## non-crystalline Si3N4 with 4.3 surface NH2 and 4.3 surface NH per square nanometer, reaction N-H* + TiCl4 → N-TiCl3* + HCl at a full inhibitor layer of acetylacetone (enol) (bound by Hacac + NH2* → C5H7O2* + NH3; 3.4 per nm²), less one molecule per cell,, cell footprint 1.16 nm², gas pressure set to 10 Pa
transition-state theory on optB88-vdW//r2SCAN+rVV10 results
remark: not checked against measurements; its edge-sharing tetrahedra may be unusually reactive; one patch of a glass that a learned potential made; the slab has a lower form; with estimated vibrations
Arrhenius activation energy of the reaction from the adsorbed state at 250 °C: 2.05 eV
common logarithm of the forward reaction rate coefficient (per second, from the adsorbed state) at 250 °C: -6.7
base-10 logarithm of the reverse rate coefficient in s⁻¹ at 250 °C: 11.4
log10 γ (γ = reaction probability per collision) at 250 °C: -14.3

## TiN (100), bare, reaction pyrrole → NC4H4* + H* (by N-H scission, with the H going to the surface's N), cell footprint 1.16 nm², gas pressure set to 10 Pa
transition-state theory on r2SCAN+rVV10 results
remark: this method missed its lab check on sticking probabilities
Arrhenius activation energy of the reaction from the adsorbed state at 250 °C: 0.40 eV
log10 of the prefactor of the reaction from the adsorbed state in s⁻¹ at 250 °C: 12.5
common logarithm of the forward reaction rate coefficient (per second, from the adsorbed state) at 250 °C: 8.6
base-10 logarithm of the reverse rate coefficient in s⁻¹ at 250 °C: 10.7
base-10 logarithm of the per-site forward rate in s⁻¹ at 250 °C, assuming no reverse reaction: 3.6

## a-Ta2O5 (4.7 OH/nm²), reaction Ru(tmm)(CO)3 → Ru(tmm)(CO)2* + CO (Ru(tmm)(CO)3 = tricarbonyl(trimethylenemethane)ruthenium), cell footprint 1.27 nm², gas pressure set to 10 Pa
transition-state theory on HSE06-D3(BJ)//r2SCAN+rVV10 results
remark: r2SCAN+rVV10 missed its lab check on sticking probabilities; one patch of a glass that a learned potential made; the slab has a lower form
Arrhenius activation energy of the reaction from the adsorbed state at 250 °C: 1.74 eV
common logarithm of the forward reaction rate coefficient (per second, from the adsorbed state) at 250 °C: -4.0
base-10 logarithm of the reverse rate coefficient in s⁻¹ at 250 °C: 6.8
log10 γ (γ = reaction probability per collision) at 250 °C: -11.8

## amorphous MoO3 with 4.1 OH per nm² (a model of molybdenum's native oxide), reaction OH* + AcOH → OAc* + H2O (AcOH = acetic acid), 1.46 nm² cell, gas at 10 Pa
transition-state theory on ωB97M-V//r2SCAN+rVV10 results
remark: r2SCAN+rVV10 missed its lab check on sticking probabilities; a lower path may exist; one patch of a glass that a learned potential made
Arrhenius activation energy of the reaction from the adsorbed state at 250 °C: 0.56 eV
common logarithm of the forward reaction rate coefficient (per second, from the adsorbed state) at 250 °C: 6.9
base-10 logarithm of the reverse rate coefficient in s⁻¹ at 250 °C: 11.5
log10 γ (γ = reaction probability per collision) at 250 °C: -2.0